Crystal & Symmetry & Case & Method & Remark & Electron band mass [mₑ] & experiment \\
\hline
KAgC$_2$N$_2$ & R$\bar{3}$m & - & DFT (r2SCAN) & - & 0.80 & - \\
Zr4SnS7Se3 & P3m1 & - & rev-vdW-DF2 & - & 0.49 & - \\
Ga$_3$AlSe$_3$S & P3m1 & - & DFT (LDA) & doubtful & 0.15 & - \\
HfZrSi$_4$C$_6$ & Cm & (001) in-plane biaxial strain of +1% & DFT (r2SCAN) & - & 0.34 & - \\
Cs$_2$TiCl$_2$Br$_4$ & I4/mmm & - & DFT (PBEsol) & - & 1.73 & - \\
Li$_2$PtBr$_6$ (lithium platinum bromide) & Fm$\bar{3}$m & - & DFT (r2SCAN) & - & 0.41 & - \\
PbZnSSe & R3m & P = 1 GPa & r2SCAN+rVV10 & - & 0.63 & - \\
LuScTl2Se4 & P2/m & - & TASK & doubtful & 1.07 & - \\
MgZnO2 & I-42d & +1.5% biaxial strain in the (001) plane & hybrid DFT (HSE06) & - & 0.31 & - \\
NaCrSe$_2$ (sodium chromium selenide) & P$\bar{3}$m1 & - & DFT (PBEsol) & - & 0.37 & - \\
InAl$_7$As$_7$P & Cm & (100) in-plane biaxial strain of -3% & DFT (r2SCAN) & doubtful & 0.32 & - \\
Se$_2$S & P2$_1$ & - & r2SCAN+D3(BJ) & doubtful & 0.47 & - \\
C$_6$H$_5$FN$_2$ & P$\bar{1}$ & - & r2SCAN+D3(BJ) & doubtful & 5.38 & - \\
CsMg$_4$SbAs$_2$ & P4/mmm & - & DFT (PBEsol) & doubtful & 0.18 & - \\
BaCu$_2$O$_2$ (barium copper oxide) & I4$_1$/amd & +2% axial strain along [100] at fixed cross-section & optB88-vdW & - & 0.32 & - \\
RbTl2TaSe4 & I-42m & - & DFT (r2SCAN) & - & 1.10 & - \\
Ca2Ti2SnO8 & C2/m & +1.5% uniaxial strain along [001] & r2SCAN+D3(BJ)-ATM & doubtful & 2.16 & - \\
21R-SiC & - & +2.25% shear deformation between [1$\bar{1}$00] and [11$\bar{2}$0] & GFN1-xTB (tight binding) & - & 0.57 & unstrained SiC (α, wurtzite, P63mc): electron mass = 0.6 m_e \\
Hg$_3$HfSe$_2$Br$_6$ & P2$_1$/c & - & DFT (LDA) & - & 0.41 & - \\
Mg$_2$Zn$_2$S$_3$Se & R3m & - & mBJ & - & 0.29 & - \\
Cd$_3$Hg$_2$S$_5$ (cadmium mercury sulfide) & Imm2 & (001) in-plane biaxial strain of +1.5% & DFT (PBEsol) & doubtful: the gap is so narrow that the bands may be inverted & 0.04 & - \\
PbCdSeTe & P$\bar{4}$m2 & - & HLE17 & - & 0.37 & - \\
K$_2$LiAg$_3$V$_2$O$_8$ & P$\bar{4}$ & (001) in-plane biaxial strain of +2% & DFT (PBEsol) & - & 0.93 & - \\
GaBN$_2$ & P$\bar{6}$m2 & P = 4 GPa & r2SCAN+D3(BJ) & - & 0.45 & - \\